Formula & Symmetry & Case & Functional & Remark & Result \\
\hline
trimethylsilylated α-cristobalite SiO$_2$(101) (2.4 OSiMe3/nm², 2.4 OH/nm²) & - & C atom (in a molecule with no bond to the surface; bonded to 2 H, N and C; one of 8 alike) of intact adsorbed Hf(NEt2)4, coverage 0.61 per nm² & PBEsol ΔSCF on r2SCAN+rVV10 geometries & not checked against measurements; one of several forms of this termination & core-level C 1s binding-energy shift (relative to C bonded to 2 H, N and C in gaseous Hf(NEt2)4, a mean over 8 such atoms) -0.71 eV \\
bare (11$\bar{2}$0) face of 4H-SiC & - & C atom (bonded to 3 H and Si; one of 3 alike) of intact adsorbed SiMe3(NMe2), coverage 0.93 per nm² & r2SCAN ΔSCF on r2SCAN+rVV10 geometries & not checked against measurements; at best metastable, as a reacted form is lower & ΔE$_B$(C 1s) relative to C bound to one Si and 3 H in gaseous (CH3)3SiN(CH3)2 0.28 eV; ΔBE_initial(C 1s) vs. C bonded to 3 H and Si in SiMe3(NMe2)(g) 1.58 eV; final-state component of the C 1s CLS vs C bonded to 3 H and Si in Me3SiNMe2(g) -1.30 eV \\
OH-terminated m-HfO$_2$($\bar{1}$11) (terminal OH: 2.3 nm⁻², bridging OH: 2.3 nm⁻²) & - & C atom (bonded to 3 H and Al, and to Hf of the surface) of intact adsorbed AlMe2(OiPr), coverage 0.76 per nm² & r2SCAN ΔSCF on r2SCAN+rVV10 geometries & not checked against measurements & core-level C 1s binding-energy shift (relative to C bonded to 3 H and Al in gaseous AlMe2(OiPr), 1.95 Å from its heavy neighbour) -1.50 eV; initial-state part of the C 1s shift (relative to C bonded to 3 H and Al in gaseous AlMe2(OiPr), 1.95 Å from its heavy neighbour) -0.01 eV; final-state (screening) part of the C 1s shift (relative to C bonded to 3 H and Al in gaseous AlMe2(OiPr), 1.95 Å from its heavy neighbour) -1.49 eV \\
bare Mo(110) & - & C atom (bonded to 2 H, N and C; one of 4 alike) of intact adsorbed Hf(NEtMe)4, coverage 0.65 per nm² & r2SCAN ΔSCF on r2SCAN+rVV10 geometries & not checked against measurements & core-level C 1s binding-energy shift (relative to C bonded to 2 H, N and C in gaseous Hf(NEtMe)4, after adding the adsorbate-free surface's work function) -0.56 eV; initial-state part of the C 1s shift (relative to C bonded to 2 H, N and C in gaseous Hf(NEtMe)4, after adding the adsorbate-free surface's work function) 1.92 eV; final-state (screening) part of the C 1s shift (relative to C bonded to 2 H, N and C in gaseous Hf(NEtMe)4, after adding the adsorbate-free surface's work function) -2.48 eV \\
pristine (101) facet of anatase TiO$_2$ & - & C atom (bonded to 3 H and Al; one of 2 alike) of intact adsorbed AlMe2(OiPr), coverage 0.86 per nm² & PBEsol ΔSCF on r2SCAN+rVV10 geometries & not checked against measurements & C 1s photoelectron binding-energy shift ΔE$_b$, taking C bonded to 3 H and Al in gaseous Me2Al(O-i-Pr) as zero -1.15 eV \\
SiO2 on 4H-SiC(11-20) & - & C atom (bonded to 1 C at 1.56 Å and 3 Si at 1.92 to 1.95 Å; 1.7 Å from the defect's centre; 2.4 Å into the 4H-SiC from the interface) at a Si vacancy (charge +1; spin moment 1 μB; 3.8 Å into the 4H-SiC from the interface) in a stack & PBEsol ΔSCF on HSE06 geometries & atoms' shifts narrowly missed their lab check; one small model of the interface; the mean of any spin-split line; atoms move off their sites & C 1s binding energy shift with respect to the average in the interior of defect-free 4H-SiC 1.11 eV \\
clean NiSi(010) (Pnma setting, b the shortest axis) & - & C atom (bonded to 3 H and Si; one of 2 alike) of intact adsorbed SiMe2Cl2, coverage 0.89 per nm² & PBEsol ΔSCF on r2SCAN+rVV10 geometries & not checked against measurements; the thin slab distorts; the surface is metastable, as it has a lower form; at best metastable, as a reacted form is lower; the hole is probably overscreened in this small cell & core-level C 1s binding-energy shift (relative to C bonded to 3 H and Si in gaseous SiMe2Cl2, after adding the adsorbate-free surface's work function) -0.89 eV \\
amorphous Al$_2$O$_3$ with a surface fluorine density of 7.2 nm⁻² & - & C atom (bonded to H and 2 C) of intact adsorbed hexafluoroacetylacetone (enol), coverage 0.90 per nm² & HSE06 ΔSCF on r2SCAN+rVV10 geometries & not checked against measurements; one small patch, and a learned potential made the glass; the surface is metastable, as it has a lower form; less sure, as electrons probably drifted into a level that the hole pulls down & C 1s binding energy minus that of C attached to H and 2 C in gas-phase hexafluoroacetylacetone 0.17 eV \\
clean TiN(100) surface & - & C atom (in C12H29N3Ta; bonded to 3 H and C; one of 7 alike) of the adsorbed product of the step Ta(NtBu)(NEt2)3 → Ta(NtBu)(NEt2)2* + NEt2*, coverage 0.86 per nm² & RPBE ΔSCF on r2SCAN+rVV10 geometries & not checked against measurements; the product may have lower forms; the hole is probably overscreened in this small cell & core-level C 1s binding-energy shift (relative to C bonded to 3 H and C in gaseous Ta(NtBu)(NEt2)3, C-C 1.53 Å, after adding the adsorbate-free surface's work function) -1.29 eV \\
bare β-Si3N4(0001) & - & C atom (bonded to 3 H and C; 2.6 Å above the adsorbate-free surface's top heavy atom) of intact adsorbed AlEt3, coverage 0.67 per nm² & r2SCAN ΔSCF on r2SCAN+rVV10 geometries & not checked against measurements; the surface is metastable, as it has a lower form; at best metastable, as a reacted form is lower & ΔBE(C 1s) vs. C bonded to 3 H and C in AlEt3(g) 0.58 eV; initial-state effect on the C 1s BE shift relative to the C atom bonded to 3 H and C in AlEt3 vapor 1.65 eV; final-state (screening) contribution to the C 1s binding-energy shift relative to C bonded to 3 H and C in gaseous AlEt3 -1.07 eV \\
bare Ru(0001) surface & - & C atom (in C6H18HfN3; bonded to 3 H and N; C-N 1.44 Å) of the adsorbed product of the step Hf(NMe2)4 → Hf(NMe2)3* + NMe2*, coverage 0.99 per nm² & RPBE ΔSCF on r2SCAN+rVV10 geometries & not checked against measurements; the product may have lower forms; the hole is probably overscreened in this small cell; a charge-transfer final state, so the main line may lie higher & core-level C 1s binding-energy shift (relative to C bonded to 3 H and N in gaseous Hf(NMe2)4, a mean over 8 such atoms, after adding the adsorbate-free surface's work function) -0.28 eV \\
C & Fd-3m & S on C's site next to a vacancy of C, charge 0, atom: C with 4 C at 1.54 to 1.57 Å, 3.1 Å from the defect & HSE06 ΔSCF on r2SCAN geometries & such values missed their lab check; one k-point can split like atoms by about 0.3 eV & change in carbon 1s binding energy from its perfect-crystal value 0.14 eV \\
pristine monoclinic ZrO$_2$($\bar{1}$11) & - & C atom (in C3H5O2; bonded to 2 H and 2 C) of reacted EtCOOH (split into C3H5O2 (on Zr) and H (on O)), coverage 0.75 per nm² & PBEsol ΔSCF on r2SCAN+rVV10 geometries & not checked against measurements; other products may be lower & core-level C 1s binding-energy shift (relative to C bonded to 2 H and 2 C in gaseous EtCOOH) -1.11 eV \\
bare Ir(111) surface & - & C atom (bonded to 2 C and Co, and to Ir of the surface) of intact adsorbed dicobalt hexacarbonyl tert-butylacetylene, coverage 0.63 per nm² & r2SCAN ΔSCF on r2SCAN+rVV10 geometries & not checked against measurements; partly dissociated, with a bond stretched by over 18%; at best metastable, as a reacted form is lower & core-level C 1s binding-energy shift (relative to C bonded to 2 C and 2 Co in gaseous CCTBA, after adding the adsorbate-free surface's work function) -1.14 eV; initial-state part of the C 1s shift (relative to C bonded to 2 C and 2 Co in gaseous CCTBA, after adding the adsorbate-free surface's work function) 1.24 eV; final-state (screening) part of the C 1s shift (relative to C bonded to 2 C and 2 Co in gaseous CCTBA, after adding the adsorbate-free surface's work function) -2.38 eV \\
OH-terminated bixbyite In$_2$O$_3$(111) with a bridging OH density of 3.4 nm⁻² & - & C atom (in C2H6InO3; bonded to 3 H and In) of the adsorbed product of the step O-InMe2* + O3 → O-InMe(CH2-OOOH)* (earlier: InMe3 binds at O-H and loses Me as CH4), coverage 0.56 per nm² & r2SCAN ΔSCF on r2SCAN+rVV10 geometries & not checked against measurements; the product may have lower forms & C 1s core-level shift (CLS) referenced to C with 3 H and one In as bonded neighbors in the free TMIn molecule -0.53 eV; C 1s ΔE$_i$, initial-state part, relative to C bonded to 3 H and In in gaseous TMIn 0.48 eV; final-state (screening) part of the C 1s shift relative to C bonded to 3 H and In in gaseous InMe3 -1.01 eV \\
clean Ge(100)-p(2×2) surface with asymmetric dimers & - & C atom (bonded to H and 2 C, and to Ge of the surface; one of 2 alike) of intact adsorbed Ru(EtCp)2, coverage 0.78 per nm² & HSE06 ΔSCF on r2SCAN+rVV10 geometries & not checked against measurements; partly dissociated, with a bond stretched by over 18% & core-level C 1s binding-energy shift (relative to C bonded to H, 2 C and Ru in gaseous Ru(EtCp)2, the lower in binding energy of 2 such) -0.69 eV \\